We ran PBE0-D3(BJ)//ωB97X-D3(BJ) on gaseous GaMe2(OEt) (name: ethoxodimethylgallium) (remark: not checked against measurements) and found that its ionisation energy (vertical) is 9.29 eV and its adiabatic ionization potential is 8.48 eV.

When gaseous ZnH(tBu) (name: (tert-butyl)hydridozinc) is calculated with B2GP-PLYP-D3(BJ)//ωB97X-D3(BJ) (remark: not checked against measurements), the ionisation energy (vertical) is 8.65 eV and the adiabatic ionization potential is 7.99 eV.

We ran PBE0-D3(BJ)//ωB97X-D3(BJ) on gaseous CoI(CO)2 (name: dicarbonyliodocobalt) (remark: not checked against measurements; lacks the spin-orbit correction) and found that its ionisation energy (vertical) is 8.72 eV.

When gaseous BEtCl (name: chloro(ethyl)boron) is calculated with B2GP-PLYP-D3(BJ)//ωB97X-D3(BJ) (remark: not checked against measurements), the ionisation energy (vertical) is 7.86 eV, the EA (vertical) is 0.01 eV, the adiabatic electron affinity (EA_a) is 0.58 eV and the anion VDE is 1.08 eV.

We ran B2GP-PLYP-D3(BJ)//ωB97X-D3(BJ) on gaseous GeMe2(CF3) (name: dimethyl(trifluoromethyl)germanium) (remark: not checked against measurements) and found that its ionisation energy (vertical) is 8.29 eV, its adiabatic ionization potential is 7.23 eV, its EA (vertical) is 1.23 eV, its adiabatic electron affinity (EA_a) is 2.01 eV and its anion VDE is 2.62 eV.

When gaseous GaH2Me (name: dihydrido(methyl)gallium) is calculated with B2GP-PLYP-D3(BJ)//ωB97X-D3(BJ), the ionisation energy (vertical) is 10.38 eV.

We ran B2GP-PLYP-D3(BJ)//ωB97X-D3(BJ) on gaseous IrCp(CO)2 (name: dicarbonyl(cyclopentadienyl)iridium) (remark: not checked against measurements) and found that its ionisation energy (vertical) is 7.72 eV, its adiabatic ionization potential is 7.56 eV, its adiabatic electron affinity (EA_a) is 0.34 eV and its anion VDE is 1.34 eV.

When gaseous CrO2H2 (name: dihydridodioxochromium) is calculated with B2GP-PLYP-D3(BJ)//ωB97X-D3(BJ) (remark: not checked against measurements; the double hybrid and the other functionals disagree; spin-contaminated), the ionisation energy (vertical) is 14.30 eV, the ionization energy (adiabatic, cation rearranged) is 9.88 eV, the adiabatic electron affinity (EA_a) is 2.23 eV and the anion VDE is 2.53 eV.